Calculated properties

DFT (r2SCAN) run on Sn on Ti's site in amorphous TiN, mean over sites (remark: not checked against measurements; a learned potential made the glass; sites were chosen for an easy hop of the host's atom) finished: vacancy-mediated migration barrier into an adjacent Ti vacancy = 0.66 eV
PBEsol on r2SCAN geometries run on W-for-Ti substitution in amorphous TiSi, averaged over sites (remark: not checked against measurements; a learned potential made the glass; sites were chosen for an easy hop of the host's atom) finished: vacancy-mediated migration barrier into an adjacent Ti vacancy = 1.25 eV
PBEsol on r2SCAN geometries run on P-for-Ti substitution in amorphous Ti42C17N41, averaged over sites (remark: not checked against measurements; a learned potential made the glass; sites were chosen for an easy hop of the host's atom) finished: vacancy-mediated migration barrier into an adjacent Ti vacancy = 1.66 eV
DFT (r2SCAN) run on Ag-for-Ti substitution in amorphous Ti42Si8N50, averaged over sites (remark: not checked against measurements; a learned potential made the glass; sites were chosen for an easy hop of the host's atom) finished: vacancy-mediated migration barrier into an adjacent Ti vacancy = 0.28 eV
PBEsol on r2SCAN geometries run on Si on Ti's site in amorphous Ti47N33O20, mean over sites (remark: not checked against measurements; a learned potential made the glass; sites were chosen for an easy hop of the host's atom) finished: vacancy-mediated migration barrier into an adjacent Ti vacancy = 0.79 eV
RPBE on r2SCAN geometries run on Al-for-Ti substitution in amorphous Ti42Si8N50, averaged over sites (remark: not checked against measurements; a learned potential made the glass; sites were chosen for an easy hop of the host's atom) finished: vacancy-mediated migration barrier into an adjacent Ti vacancy = 0.65 eV
DFT (r2SCAN) run on Na-for-Ti substitution in amorphous Ti42C17N41, averaged over sites (remark: not checked against measurements; a learned potential made the glass; only 1 site gave a value; sites were chosen for an easy hop of the host's atom) finished: vacancy-mediated migration barrier into an adjacent Ti vacancy = 1.20 eV, vacancy-hop activation energy relative to Ti self-diffusion (migration barrier difference minus binding energy) = -0.28 eV
DFT (r2SCAN) run on Au-for-Ti substitution in amorphous Ti42Si8N50, averaged over sites (remark: not checked against measurements; a learned potential made the glass; some hops don't start from their lowest state; sites were chosen for an easy hop of the host's atom) finished: vacancy-mediated migration barrier into an adjacent Ti vacancy = 0.56 eV
DFT (r2SCAN) run on Rh-for-Ti substitution in amorphous Ti35Al15N50, averaged over sites (remark: not checked against measurements; a learned potential made the glass; other atoms move most in some hops; some hops don't start from their lowest state; sites were chosen for an easy hop of the host's atom) finished: vacancy-mediated migration barrier into an adjacent Ti vacancy = 0.34 eV
PBEsol on r2SCAN geometries run on Al-for-Ti substitution in amorphous TiSi, averaged over sites (remark: not checked against measurements; a learned potential made the glass; some hops end in hardly any well; sites were chosen for an easy hop of the host's atom) finished: vacancy-mediated migration barrier into an adjacent Ti vacancy = 0.26 eV
RPBE on r2SCAN geometries run on Cu-for-Ti substitution in amorphous Ti42C17N41, averaged over sites (remark: not checked against measurements; a learned potential made the glass; some hops end in hardly any well; sites were chosen for an easy hop of the host's atom) finished: vacancy-mediated migration barrier into an adjacent Ti vacancy = 0.59 eV
PBEsol on r2SCAN geometries run on Sb-for-Ti substitution in amorphous Ti42C17N41, averaged over sites (remark: not checked against measurements; a learned potential made the glass; other atoms move most in some hops; sites were chosen for an easy hop of the host's atom) finished: vacancy-mediated migration barrier into an adjacent Ti vacancy = 0.86 eV
RPBE on r2SCAN geometries run on B-for-Ti substitution in amorphous Ti42C17N41, averaged over sites (remark: not checked against measurements; a learned potential made the glass; sites were chosen for an easy hop of the host's atom) finished: vacancy-mediated migration barrier into an adjacent Ti vacancy = 1.55 eV
DFT (r2SCAN) run on Rh on Ti's site in amorphous Ti38B25N37, mean over sites (remark: not checked against measurements; a learned potential made the glass; sites were chosen for an easy hop of the host's atom) finished: vacancy-mediated migration barrier into an adjacent Ti vacancy = 1.41 eV
PBEsol on r2SCAN geometries run on Rh-for-Ti substitution in amorphous TiSi, averaged over sites (remark: not checked against measurements; a learned potential made the glass; some hops don't start from their lowest state; sites were chosen for an easy hop of the host's atom) finished: vacancy-mediated migration barrier into an adjacent Ti vacancy = 0.77 eV
RPBE on r2SCAN geometries run on Al-for-Ti substitution in amorphous Ti35Al15N50, averaged over sites (remark: not checked against measurements; a learned potential made the glass; some hops end in hardly any well; sites were chosen for an easy hop of the host's atom) finished: vacancy-mediated migration barrier into an adjacent Ti vacancy = 0.36 eV, vacancy-hop activation energy relative to Ti self-diffusion (migration barrier difference minus binding energy) = -0.27 eV